Simulation summary

| Crystal | Space group | Case | Functional | Remark | Result |
|---|---|---|---|---|---|
| tetragonal (P42/nmc) ZrO2 with Ce on 12.5% of the cation sites | - | stress-free, one quasi-random Zr28Ce4O64 cell | r2SCAN+rVV10 | this method missed its lab check | mean static relative permittivity at constant strain 46.2; lowest principal static dielectric constant at constant strain 20.8; intermediate principal low-frequency dielectric constant at constant strain, ionic plus electronic 57.0; highest principal static relative permittivity at constant strain 60.7 |
| the aqueous equilibrium C6H20N4²⁺ ⇌ C6H19N4⁺ + H⁺ | - | ligand, in any protonation state: triethylenetetramine | DLPNO-CCSD(T)/CBS//B3LYP-D4 plus ωB97M-V/SMD solvation with no outer waters and a literature proton hydration energy | the same calculation in ωB97M-V/SMD missed its lab check; the method's mean absolute error on like measurements is 3.2 log units | pKa value at 25 °C 8.5 |
| La4Sb3 | I-43d | r2SCAN structure | PBEsol | without dispersion, so weakly bound layers or chains may lie too far apart | Sharvin conductance per unit area through the (001) plane 0.293 ×10¹⁵ S/m²; Sharvin conductance per unit area through the (110) plane 0.281 ×10¹⁵ S/m²; Sharvin conductance per unit area through the (111) plane 0.286 ×10¹⁵ S/m² |
| wurtzite ZnO with Mg on 16.7% of the cation sites | - | (0001) film at -1% biaxial strain, one quasi-random Zn40Mg8O48 cell | r2SCAN+rVV10 | not checked against measurements | square of the thickness-mode electromechanical coupling factor k$_t$ 8.0 % |
| gas-phase dissociative electron attachment e⁻ + C3F8 → i-C3F7⁻ + F | - | parent molecule: octafluoropropane | ωB97M-V//ωB97X-D3(BJ) | not checked against measurements | E$_{th}$ (thermochemical, 0 K) 2.42 eV |
| WSi$_2$ | #139 | Pt diffusing by the vacancy mechanism, substituting for Si, as a complex with a vacant Si site | optB86b-vdW on r2SCAN geometries | not checked against measurements; may not be converged with the cell's size | vacancy–solute binding energy, positive for attraction -0.08 eV |
| reaction C2H2* → 2 CH* on Si-terminated hexagonal MoSi2(10-11) | - | - | rev-vdW-DF2 | a much lower path may exist | TS bond distance of the cleaving C–C bond 2.22 Å; ν$_{imag}$ of the transition state (magnitude, slab frozen) 315 1/cm; net Bader charge of the adsorbate at the transition state -2.14 e; ZPE(TS) − ZPE(reactant state) -0.11 eV |
| polar orthorhombic (Pca21) ZrO$_2$ with Sc on 6.25% of the cation sites and F on 3.12% of the anion sites | - | zero external stress, one Zr$_{30}$Sc$_2$O$_{62}$F$_2$ SQS supercell, one domain, index 1 for the long axis and 3 for the polar axis, pointing along P relative to fluorite | r2SCAN | not checked against measurements | e33 -1.34 C m⁻²; e31 -1.87 C m⁻²; e32 -1.81 C m⁻²; e15 -0.32 C m⁻²; e24 0.66 C m⁻² |